Calculated properties

formula	case	functional	remark	result
vitreous HfO2	reaction Hf-O + HCl → Hf-Cl + H-O of one molecule with one Hf-O bond, minimum encountered when sampling such bonds	rev-vdW-DF2 on r2SCAN+rVV10 geometries	the same calculation in r2SCAN+rVV10 missed its lab check on reaction energies; a learned potential made the glass; the search is unsure in glasses with a metal; the attacked bond doesn't fully break	Δ_rE relative to the infinitely separated molecule and glass, negative if exoergic -0.41 eV
a-SiO2 slab with 4.1 surface OH per nm²	reaction O-H* + Ru(dmpd)2 → O-Ru(dmpd)* + Hdmpd (Ru(dmpd)2 = bis(2,4-dimethylpentadienyl)ruthenium), 1.45 nm² supercell	rev-vdW-DF2//r2SCAN+rVV10	not checked against measurements; one patch of a glass that a learned potential made; the slab has a lower form	reaction energy before product desorption, relative to the separated reactants -0.59 eV; reaction energy between isolated reactants and isolated products 0.92 eV; overall reaction energy, separated reactants to separated products (annealed surface) 0.80 eV; gaseous product desorption energy 1.51 eV
SiH* + * → H* + Si* on Mo(321), with * a surface site	-	r2SCAN+rVV10//rev-vdW-DF2	not checked against measurements	ΔE_rxn (species adsorbed separately) -0.74 eV
dissociation of adsorbed SiBr2CH3 into adsorbed CH3 and SiBr2 on the Si-terminated (112) surface of tetragonal MoSi2	-	rev-vdW-DF2	not checked against measurements	ΔE_rxn (species adsorbed separately) -0.18 eV
organosilicate glass (SiCOH) with one methyl group to three Si (modelled as Si30C10O55H30)	reaction Si-CH3 + H2 → Si-H + CH4 of one molecule with one Si-CH3 bond, at one 1.84 Å bond picked as typical, with the attacked Si bonded to 3 O and 1 C, and the leaving C to 3 H and 1 Si at angles of 111°, 111° and 111° to the bond	r2SCAN+rVV10	this method missed its lab check on reaction energies; the glass is a bond-switching model	reaction energy E_rxn (w.r.t. the isolated molecule and bare glass, by-product outgassed, negative if downhill) 0.03 eV
*SiCl3 → *SiCl2 + *Cl on NiSi2(111) (Si-terminated)	-	rev-vdW-DF2	not checked against measurements	ΔE_rxn (species adsorbed separately) 0.07 eV
the reaction SiH2Cl* → SiH2* + Cl* on Ni(111)	-	optB88-vdW//rev-vdW-DF2	not checked against measurements	ΔE_rxn (species adsorbed separately) -0.31 eV
surface reaction CCHCHCHCHO(ads) + O(ads) → CCHCHCHCO(ads) + OH(ads) on Rh(211)	-	RPBE//rev-vdW-DF2	not checked against measurements	ΔE_rxn (species adsorbed separately) -0.41 eV
the reaction CH2NH* → CH2* + NH* on Si-terminated MnP-type RhSi(011) (axes b < a < c)	-	r2SCAN+rVV10//rev-vdW-DF2	not checked against measurements	ΔE_rxn (species adsorbed separately) 0.64 eV
SiCl4(ads) → SiCl3(ads) + Cl(ads) on C54-TiSi2(131) (Si/Ti termination, a < b < c)	-	rev-vdW-DF2	not checked against measurements	ΔE_rxn (species adsorbed separately) -2.53 eV
organosilicate glass (SiCOH) in porous form (methyl:Si = 2:3, cell formula Si27C18O45H54)	reaction Si-CH3 + HCl → Si-Cl + CH4 of one molecule with one Si-CH3 bond, at one 1.84 Å bond picked for a low transition state, with the attacked Si bonded to O at 1.61, O at 1.63, O at 1.63 and C at 1.84 Å, and the leaving C to 3 H and 1 Si at angles of 111°, 111° and 112° to the bond	rev-vdW-DF2 on r2SCAN+rVV10 geometries	the same calculation in r2SCAN+rVV10 missed its lab check on reaction energies; the glass is a bond-switching model	reaction energy E_rxn (w.r.t. the isolated molecule and bare glass, by-product outgassed, negative if downhill) -1.02 eV
surface reaction OSiO_ads → SiO_ads + O_ads on single-crystal Ru(10-15)	-	rev-vdW-DF2	not checked against measurements	ΔE_rxn (species adsorbed separately) -0.31 eV